Simulation summary

Calculations on Tc on Si's site in alpha-quartz SiO2 (space group P3221) (net spin 1 μB at charge +2 and 2 μB at charge +1) with hybrid DFT (HSE06) (remark: such barriers missed their lab check, and real ones can be far lower) yield a classical capture barrier from the configuration-coordinate curves (hole capture at charge +1) of 0.05 eV and a Marcus capture barrier (hole capture at charge +1) of 0.05 eV.
Calculations on Ir_{Ga} in GaAs (gallium arsenide) (net magnetization 1 μB (q = +1), 2 μB (q = 0)) with DFT (r2SCAN) (remark: the spin is unsure; from an extrapolated curve; such barriers missed their lab check, and real ones can be far lower) yield a classical capture barrier from the configuration-coordinate curves (electron capture at charge +1) of 0.35 eV and a classical capture barrier from the configuration-coordinate curves (hole capture at charge 0) of 0.24 eV.
Calculations on H_{i} in 3C-silicon carbide (space group F-43m) (total magnetization (μB): 1 for q = 0, 0 for q = -1, metastable minimum for q = 0) with HISS (remark: one charge is never the lowest (negative U); such barriers missed their lab check, and real ones can be far lower) yield a classical capture barrier from the configuration-coordinate curves (electron capture at charge 0) of 0.40 eV, a Marcus capture barrier (electron capture at charge 0) of 0.30 eV and a Marcus capture barrier (hole capture at charge -1) of 0.21 eV.
With hybrid DFT (HSE06), we obtain for La on Hf's site in HfO2 (space group Pca21) (net spin 3 μB at charge +2 and 2 μB at charge +1) (remark: the same atoms are lower as another defect; the spin is unsure; such barriers missed their lab check, and real ones can be far lower) a classical capture barrier from the configuration-coordinate curves (hole capture at charge +1) of 0.13 eV.
Calculations on Pt_{Al} in AlN (aluminum nitride) (net magnetization 1 μB (q = +2), 2 μB (q = +1)) with hybrid DFT (HSE06) (remark: from an extrapolated curve; such barriers missed their lab check, and real ones can be far lower) yield a classical capture barrier from the configuration-coordinate curves (hole capture at charge +1) of 0.00 eV.
Calculations on O_{i}–O_{i} in InGaZnO4 (IGZO) (space group P2/m) (cation-ordered cell, M = 1 μB at charge -1, M = 0 μB at charge -2) with HISS (remark: one charge is never the lowest (negative U); the pair isn't bound at some charges; such barriers missed their lab check, and real ones can be far lower) yield a classical capture barrier from the configuration-coordinate curves (electron capture at charge -1) of 0.00 eV, a Marcus capture barrier (electron capture at charge -1) of 0.00 eV and a Marcus capture barrier (hole capture at charge -2) of 0.22 eV.
With HISS, we obtain for Bi_{Si}–Te_{Si} in Si (silicon) (net magnetization 0 μB (q = +1), 1 μB (q = 0)) (remark: it has rearranged away from the named sites; depends on the cell's size; from an extrapolated curve; such barriers missed their lab check, and real ones can be far lower) a classical capture barrier from the configuration-coordinate curves (electron capture at charge +1) of 0.02 eV.
Calculations on Ca on Ga's site next to a vacancy of Ga in wurtzite GaN (space group P63mc) (net spin 2 μB at charge -2 and 1 μB at charge -3) with DD-r2SCAN (remark: one charge is never the lowest (negative U); the pair isn't bound at some charges; from an extrapolated curve; such barriers missed their lab check, and real ones can be far lower) yield a classical capture barrier from the configuration-coordinate curves (hole capture at charge -3) of 2.07 eV.
Calculations on interstitial C in monoclinic ZrO2 (space group P21/c) (net spin 1 μB at charge +3 and 0 μB at charge +2, in a metastable form at charge +2) with DFT (r2SCAN) (remark: one charge is never the lowest (negative U); the host also self-traps holes; from an extrapolated curve; such barriers missed their lab check, and real ones can be far lower) yield a classical capture barrier from the configuration-coordinate curves (hole capture at charge +2) of 0.00 eV.
Calculations on Ti_{Ga} in monoclinic gallium(III) oxide (on Ga bonded to 6 O at 2.00 Å on average, magnetization 0 μB per cell at charge +1 and 1 μB per cell at charge 0) with DD-r2SCAN (remark: such barriers missed their lab check, and real ones can be far lower) yield a classical capture barrier from the configuration-coordinate curves (electron capture at charge +1) of 0.03 eV and a Marcus capture barrier (electron capture at charge +1) of 0.04 eV.
With DFT (r2SCAN), we obtain for Rh_{Hf} in HfZrO4 (HZO) (space group Pc) (net magnetization 0 μB (q = -1), 1 μB (q = -2)) (remark: the host also self-traps holes; such barriers missed their lab check, and real ones can be far lower) a classical capture barrier from the configuration-coordinate curves (hole capture at charge -2) of 0.72 eV and a Marcus capture barrier (hole capture at charge -2) of 0.49 eV.
With DD-r2SCAN, we obtain for H_{i} in MgO (magnesium oxide) (net magnetization 0 μB (q = +1), 1 μB (q = 0)) (remark: one charge is never the lowest (negative U); one vibration describes it poorly; from an extrapolated curve; such barriers missed their lab check, and real ones can be far lower) a classical capture barrier from the configuration-coordinate curves (electron capture at charge +1) of 0.27 eV and a Marcus capture barrier (electron capture at charge +1) of 0.22 eV.
Calculations on F_{O}–H_{i} in α-aluminum oxide (total magnetization (μB): 1 for q = -1, 0 for q = -2, metastable minimum for q = -1) with DD-r2SCAN (remark: one charge is never the lowest (negative U); it has rearranged away from the named sites; such barriers missed their lab check, and real ones can be far lower) yield a classical capture barrier from the configuration-coordinate curves (electron capture at charge -1) of 0.03 eV and a Marcus capture barrier (electron capture at charge -1) of 0.02 eV.
With HISS, we obtain for Tc on Si's site in β-Si3N4 (space group P63/m) (net spin 2 μB at charge -5 and 1 μB at charge -6) (remark: an unsure charge correction; such barriers missed their lab check, and real ones can be far lower) a classical capture barrier from the configuration-coordinate curves (electron capture at charge -5) of 0.08 eV and a Marcus capture barrier (electron capture at charge -5) of 0.08 eV.
With hybrid DFT (HSE06), we obtain for Te on O's site in bixbyite In2O3 (space group Ia-3) (net spin 1 μB at charge +3 and 0 μB at charge +2, in a metastable form at charge +3) (remark: it has rearranged away from the named sites; one charge is never the lowest (negative U); one vibration describes it poorly; the host also self-traps holes; such barriers missed their lab check, and real ones can be far lower) a classical capture barrier from the configuration-coordinate curves (hole capture at charge +2) of 0.02 eV and a Marcus capture barrier (hole capture at charge +2) of 0.02 eV.
Calculations on Fe_{Si} in sinoite (disilicon dinitride oxide) (net magnetization 3 μB (q = +1), 4 μB (q = 0)) with hybrid DFT (HSE06) (remark: the spin is unsure; such barriers missed their lab check, and real ones can be far lower) yield a classical capture barrier from the configuration-coordinate curves (hole capture at charge 0) of 0.08 eV.